La8SiSe4S3 (R-3m) / r2SCAN+rVV10 (remark: metallic, and in good metals electrons carry most of the heat) / Pugh ratio (K/G): 1.86 / longitudinal sound velocity: 4.71 km s⁻¹ / vt: 2.64 km s⁻¹ / average sound velocity: 2.93 km s⁻¹ / characteristic Debye temperature Θ: 290 K / minimum lattice contribution to the thermal conductivity: 0.61 W/m·K
barium zinc antimonide BaZn3Sb3 (#148) / r2SCAN+rVV10 / interband ε2 at 3 eV: 12 / interband ε2 at 5 eV: 10
lanthanum platinum chloride LaPtCl (#166) / r2SCAN+rVV10 / effective mass of electrons in the (001) plane: 2.7 m_e / me*[001]: 42 m_e
V5O12 (C2) / r2SCAN+U / mean Bader basin volume V_Bader of V: 7.4 Å3 / mean Bader basin volume V_Bader of O: 16.3 Å3